Formula	Symmetry	Functional	Modulus of rigidity (Hill average) [GPa]	Aggregate Young's modulus Y (VRH) [GPa]	νH
monoclinic Nb3Ta3Hf2C8	C2/m, no. 12	PET-OMat-S (machine-learned potential)	177.0	438.8	0.239